We ran r2SCAN+rVV10 on single In atom on suspended single-layer InSe with one V_Se in the top face (landing site when arriving from above, periodic 63-atom sheet) and found that its highest occupied level relative to vacuum on the atom side is -4.69 eV and its lowest unoccupied molecular orbital (LUMO) energy with respect to the vacuum on the atom's side of the sheet is -4.22 eV.
When the HF* + O* -> OH* + F* step on the Ir(211) slab is calculated with rev-vdW-DF2 (remark: this method missed its lab check), the activation barrier with respect to the separately adsorbed reactants is 0.04 eV.
When a single Cu adatom on W(110) with Al in a quarter of its top layer is calculated with r2SCAN+rVV10 (remark: this method missed its lab check on metal adatoms; the added element's arrangement is assumed), the energy of adsorption from the free atom (negative for stable adsorption) is -3.858 eV.
We ran PBE0-D3(BJ) on r2SCAN+rVV10 geometries on the reaction Si-H + HF → Si-F + H2 of one molecule with one Si-H bond in amorphous hydrogenated silicon-rich nitride (SiN:H) with 13 atomic percent hydrogen (simulation cell Si52N56H16) (one representative 1.47 Å bond, attacked Si coordinated by 1 H and 3 N, leaving H by 1 Si) (remark: not checked against measurements; the glass is a bond-switching model) and found that its pre-reactive complex energy relative to the separated reactants (free molecule and empty glass) is 0.27 eV.